Formula	Case	Method	Remark	Packing density with the lowest energy per molecule among 2.59, 3.24 and 4.32 [molecules/nm²]
bare AlN(10-10)	ordered monolayer of the sulfonic acid C6H6O3S (R-SO3H → RSO3* + H*, R = phenyl, H* on a surface anion)	r²SCAN+rVV10 on rev-vdW-DF2 geometries	this kind of calculation missed its lab check	3.24